Computed values

compound & system & functional & remark & result \\
\hline
SiOCH, modeled as methylated amorphous SiO2 with 2.8 Si-CH3 and 1.4 OH per nm² & (2,4-dimethylpentadienyl)(ethylcyclopentadienyl)ruthenium adsorbed, 1.45 nm² cell & transition-state theory on rev-vdW-DF2//r2SCAN+rVV10 & not checked against measurements; one patch of a glass that a learned potential made; the slab may have a lower form & Arrhenius activation energy for molecular desorption (250 °C) 0.70 eV; base-10 logarithm of the rate constant for desorption of the intact molecule in s⁻¹ at 150 °C 9.9; base-10 logarithm of the rate constant for desorption of the intact molecule in s⁻¹ at 250 °C 11.5; base-10 logarithm of the rate constant for desorption of the intact molecule in s⁻¹ at 350 °C 12.5 \\
amorphous Si3N4 film surface with NH2 and NH site densities of 4.3 and 4.3 nm⁻², respectively & triethylaluminium adsorbed, 1.16 nm² cell & transition-state theory on HSE06-D3(BJ)//r2SCAN+rVV10 & not checked against measurements; one patch of a glass that a learned potential made; the slab has a lower form & Arrhenius activation energy for molecular desorption (250 °C) 1.84 eV; base-10 logarithm of the rate constant for desorption of the intact molecule in s⁻¹ at 150 °C -2.4; base-10 logarithm of the rate constant for desorption of the intact molecule in s⁻¹ at 250 °C 1.8; base-10 logarithm of the rate constant for desorption of the intact molecule in s⁻¹ at 350 °C 4.6; base-10 logarithm of the rate constant for desorption of the intact molecule in s⁻¹ at 450 °C 6.7 \\
clean (0001) facet of Ru & dicarbonyl(methylcyclopentadienyl)(nitrosyl)molybdenum adsorbed, 1.01 nm² cell & transition-state theory on optB88-vdW//r2SCAN+rVV10 & not checked against measurements & Arrhenius activation energy for molecular desorption (250 °C) 4.07 eV; base-10 logarithm of the rate constant for desorption of the intact molecule in s⁻¹ at 150 °C -27.1; base-10 logarithm of the rate constant for desorption of the intact molecule in s⁻¹ at 250 °C -17.9; base-10 logarithm of the rate constant for desorption of the intact molecule in s⁻¹ at 350 °C -11.6; base-10 logarithm of the rate constant for desorption of the intact molecule in s⁻¹ at 450 °C -7.1 \\
amorphous Al2O3 surface bearing 7.2 OH groups per nm² & bis(cyclopentadienyl)dihydridomolybdenum adsorbed on a full inhibitor layer of bis(dimethylamino)dimethylsilane (bound by SiMe2(NMe2)2 + H* → SiC4H12N* + C2H7N; 1.8 per nm²), 1.11 nm² cell & transition-state theory on r2SCAN+rVV10 & not checked against measurements; one patch of a glass that a learned potential made; the slab has a lower form; with estimated vibrations & Arrhenius activation energy for molecular desorption (250 °C) 0.48 eV; log10(ν_des / s⁻¹) for desorption of the intact molecule at 250 °C 17.0; base-10 logarithm of the rate constant for desorption of the intact molecule in s⁻¹ at 150 °C 11.3; base-10 logarithm of the rate constant for desorption of the intact molecule in s⁻¹ at 250 °C 12.5 \\
clean (110) facet of W & bis(ethylcyclopentadienyl)ruthenium adsorbed on a full inhibitor layer of pyridine (bound by pyridine → C5H4N* + ½ H2; 4.7 per nm²), less one molecule per cell,, 1.48 nm² cell & transition-state theory on rev-vdW-DF2//r2SCAN+rVV10 & not checked against measurements; with estimated vibrations & Arrhenius activation energy for molecular desorption (250 °C) 0.97 eV; base-10 logarithm of the rate constant for desorption of the intact molecule in s⁻¹ at 150 °C 6.6; base-10 logarithm of the rate constant for desorption of the intact molecule in s⁻¹ at 250 °C 8.9; base-10 logarithm of the rate constant for desorption of the intact molecule in s⁻¹ at 350 °C 10.4 \\